DFT results

Zr6CN5 in C2/m
functional: optB88-vdW
calculated Eg: 0.00 eV